Calculated properties

[r2SCAN+rVV10] LaRuGa3 (110) surface in No. 221: surface energy σ = 1.5 J/m²
[r2SCAN meta-GGA] barium magnesium tetrafluoride (010) surface in No. 36: surface energy σ = 0.4 J/m²
[r2SCAN meta-GGA] Sc4CoNi2 (0001) surface in No. 166: surface energy σ = 1.0 J/m²
[r2SCAN meta-GGA] Mn6Co5Ga in P3m1, (10-11) surface: surface energy σ = 2.2 J/m²
[r2SCAN+rVV10] stannite-type CZGS (001) surface: surface energy σ = 0.7 J/m²
[r2SCAN+U] Cu3VO6 in Cmc21, (130) surface (remark: may be polar): surface energy σ = 0.9 J/m²
[r2SCAN meta-GGA] BaOsGa3 (100) surface in No. 221: surface energy σ = 0.9 J/m²
[r2SCAN meta-GGA] Ba2Al7Si (111) surface in No. 115: surface energy σ = 0.8 J/m²
[r2SCAN+rVV10] Hf3Sn (110) surface in No. 86: surface energy σ = 1.6 J/m²
[r2SCAN meta-GGA] Sr2TmBiO6 (010) surface in No. 14: surface energy σ = 1.3 J/m²
[r2SCAN+rVV10] ZnTiN2 in Pna21, (210) surface (remark: perhaps lowered by a distortion): surface energy σ = 2.0 J/m²
[r2SCAN meta-GGA] V6Fe7 (02-21) surface in No. 166: surface energy σ = 2.6 J/m²
[r2SCAN meta-GGA] chromium monoarsenide (10-10) surface in No. 194: surface energy σ = 1.4 J/m²
[DFT (PBEsol)] Co5Al6 (100) surface in No. 71, nonmagnetic calculation: surface energy σ = 2.3 J/m²
[r2SCAN meta-GGA] K(HF)(H2PO4) in No. 14, (101)-oriented surface: surface energy σ = 0.2 J/m²
[r2SCAN meta-GGA] K2CuVSe4 (001) surface in No. 70: surface energy σ = 0.1 J/m²
[r2SCAN meta-GGA] BaZnBe2O4 (10-10) surface in No. 190: surface energy σ = 1.1 J/m²
[RPBE] NaSn2S3 (105) surface in No. 71: surface energy σ = 0.1 J/m²
[r2SCAN meta-GGA] Fe3Al3Sn2 (01-1) surface in No. 2: surface energy σ = 1.0 J/m²
[r2SCAN meta-GGA] Ga4SnS4 (210) surface in No. 205: surface energy σ = 0.7 J/m²
[r2SCAN meta-GGA] Zr2N (01-12) surface in No. 164: surface energy σ = 1.9 J/m²
[r2SCAN meta-GGA] RbPrZnSe3 (041) surface in No. 63: surface energy σ = 0.3 J/m²
[r2SCAN+rVV10] RhAu7 (211) surface in No. 225: surface energy σ = 1.5 J/m²
[r2SCAN+rVV10] Hg7AuIn32Se24 (-121) surface in No. 1: surface energy σ = 0.4 J/m²